First-principles data

With DFT-HSE06, we obtain for a neutral Mn vacancy defect (VMn) in Cu5Pt2Mn [Pbam] (calculated in a cell of 32 atoms) a density of states N(E) averaged over approximately EF ± 0.4 eV of 0.204 states/eV per atom, a spin polarization near EF of -0.80 %, a total magnetic moment per cell of 4.889 μB and a largest local spin magnetic moment μ_spin of 4.350 μB.
With r²SCAN+rVV10, we obtain for Al6Co5Ru [Cmmm] a density of states N(E) averaged over approximately EF ± 0.4 eV of 0.269 states/eV per atom.
Calculations on a neutral Sc-on-Zn antisite defect (ScZn) (site 2 of 3) in Zn5Sc6Si [Cmmm] (calculated in a cell of 36 atoms) with r²SCAN+rVV10 yield a density of states N(E) averaged over approximately EF ± 0.4 eV of 0.747 states/eV per atom.
With DFT-r2SCAN, we obtain for Ta on the Hf site (TaHf) in Al4ZnNi2Hf [I4/mmm] (on 1 of 4 sublattice sites) a density of states N(E) averaged over approximately EF ± 0.4 eV of 0.346 states/eV per atom.
Calculations on Pd on the Sb site (PdSb) in permingeatite (Cu3SbSe4) (on 1 of 4 sublattice sites) with DFT (LDA) yield a density of states N(E) averaged over approximately EF ± 0.4 eV of 0.466 states/eV per atom.
Calculations on a neutral W-on-Pt antisite defect (WPt) (next to 9 Pt and 3 W) in Pt5W [R32] (calculated in a cell of 24 atoms) with DFT-HSE06 yield a density of states N(E) averaged over approximately EF ± 0.4 eV of 0.626 states/eV per atom.
With PBEsol+U, we obtain for Ti2VCN2 [I4mm] a density of states N(E) averaged over approximately EF ± 0.4 eV of 0.473 states/eV per atom.
Calculations on a neutral Si-on-Ir antisite defect (SiIr) in IrThSi3 [I4mm] ((001) biaxial strain ε = -2% (indexed on the ordered crystal's axes), 25 atoms per cell) with DFT-r2SCAN yield a density of states N(E) averaged over approximately EF ± 0.4 eV of 0.429 states/eV per atom.
With DFT-PBEsol, we obtain for Cu substituting for Ni (next to 4 Fe, 5 Ni and 3 Pt) in Fe3Co2Pt3Ni4 [Pm] (1 in 8) a density of states N(E) averaged over approximately EF ± 0.4 eV of 0.840 states/eV per atom, a spin polarization near EF of -42.81 %, a total magnetic moment per cell of 30.22 μB and a largest local spin magnetic moment μ_spin of 2.913 μB.
Calculations on Si on the C site (SiC) in Ta3CN2 [P-6m2] (on 1 of 8 sublattice sites) with OFR2 yield a density of states N(E) averaged over approximately EF ± 0.4 eV of 0.429 states/eV per atom.
With SOGGA, we obtain for a neutral H interstitial (H_i) in GaIr2 [P2/m] (calculated in a cell of 24 atoms) a density of states N(E) averaged over approximately EF ± 0.4 eV of 0.527 states/eV per atom.
With vdW-DF3-opt2, we obtain for a neutral La-on-Mg antisite defect (LaMg) in PtLaMgGe2 [I-4m2] (calculated in a cell of 25 atoms) a density of states N(E) averaged over approximately EF ± 0.4 eV of 0.308 states/eV per atom.